DFT results

formula & symmetry & system & functional & remark & ¹¹⁵In isotropic hyperfine constant [MHz] & axial hyperfine parameter b for indium-115 (with A∥ = a + 2b) [MHz] \\
\hline
bixbyite In2O3 & Ia-3 & Ag on In's site, charge -1, spin 1/2, on the In site with 6 O at a mean 2.19 Å, about C2 symmetry, nucleus: In with 6 O at 2.15 to 2.19 Å, 3.75 Å from the atom with the most spin, mean of 2 alike & PBEsol on HSE06 geometries & the isotropic part lacks core polarization & 3.37 & 1.97 \\
zinc-blende InP & F-43m & N on P's site next to a vacancy of P, charge 0, spin 1/2, about C1 symmetry, nucleus: In with 1 N at 2.23 Å and 3 P at 2.58 to 2.59 Å, 3.72 Å from the atom with the most spin & DD-PBE0 on HSE06 geometries & this charge is never the stable one; the isotropic part lacks core polarization & 207 & 8.51 \\
monoclinic ZnGaInO$_4$ & P2/m & Os$_\text{Ga}$ center, Ga and Zn ordered in rows, charge 0, spin 3/2, about Cs symmetry, nucleus: In with 6 O at 2.14 to 2.24 Å, 3.63 Å from the atom with the most spin, mean of 2 alike & HSE06 & rough, as it's sensitive to the k-mesh; the isotropic part lacks core polarization & 15.3 & 0.97 \\